When ordered PbCd0.5Hg1.5SeTe2 in Cm is calculated with DFT-r2SCAN, the ρ_calc is 7.347 g cm⁻³, the mean nearest-neighbour (NN) spacing is 2.779 Å, the unit-cell edge length a is 16.90 Å, the cell length b is 4.530 Å, the c lattice constant is 11.05 Å and the cell angle beta (conventional cell) is 106.1 °.
We ran PBE+D3(BJ) on CuBrI in P-4m2 (remark: doubtful) and found that its near-Fermi-level density of states (DOS, window half-width ≈ 0.4 eV) is 0.949 states/eV per atom.